Simulation summary

Calculations on palladium diffusion by exchange with a vacancy in titanium disilicide (Cmcm, No. 63) (replacing titanium, paired with a titanium vacancy, with a < c < b) with DFT (r2SCAN) yield a Q_Bader(Pd), lowest-energy state of -0.79 e, a local magnetic moment on Pd in the most stable configuration of 0 Bohr magnetons, a ΔV_rel (ground state) of -0.6 Å³, a shortest Pd-Si distance in the lowest-energy state of 2.37 Å and a shortest Pd-Ti distance in the lowest-energy state of 3.05 Å. With DFT (r2SCAN), we obtain for palladium diffusion by exchange with a vacancy in IrAl (Pm-3m, No. 221) (Al-site substitutional–vacancy pair, vacancy also on the Al site) a Q_Bader(Pd), lowest-energy state of -0.23 e, a local magnetic moment on Pd in the most stable configuration of 0 Bohr magnetons, a ΔV_rel (ground state) of -4.0 Å³, a shortest Pd-Ir distance in the lowest-energy state of 2.67 Å and a shortest Pd-Al distance in the lowest-energy state of 2.91 Å. Calculations on Pd migration by the interstitial mechanism in NbSi2 (P6222) with DFT (r2SCAN) yield a Q_Bader(Pd), lowest-energy state of -2.21 e, a local magnetic moment on Pd in the most stable configuration of 0 Bohr magnetons, a ΔV_rel (ground state) of 24.1 Å³, a shortest Pd-Si distance in the lowest-energy state of 2.21 Å and a shortest Pd-Nb distance in the lowest-energy state of 2.73 Å. With DFT (r2SCAN), we obtain for palladium diffusion by exchange with a vacancy in rhenium (P63/mmc, No. 194) (Re-site substitutional–vacancy pair, vacancy also on the Re site) a Bader charge on Pd at the saddle point of -0.37 e, a Pd magnetic moment at the saddle point of 0 Bohr magnetons, a relaxation volume at the saddle point of -2.1 Å³ and a shortest Pd-Re interatomic distance at the saddle point of 2.58 Å. Calculations on cleavage fracture on a (001) plane decorated with Pd_Mo substitutional defects in moly disilicide (I4/mmm, No. 139) (C11b structure, Pd sheet of 2.44 nm⁻² or 1 per 4 primitive surface cells, uncharged cell, fracture plane between atomic layers spaced 1.33 Å, Si outermost on each face, relaxed cleaved surface carrying the Pd) with DFT (r2SCAN) yield a Bader charge on Pd of -0.90 e, a shortest Pd-Si interatomic distance of 2.373 Å and a vertical position of Pd with respect to the outermost host atom (positive outward) of -1.52 Å.